[DFT-PBEsol] orthorhombic HfNb3O8 (Cmmm): atomic volume = 12 Å³ per atom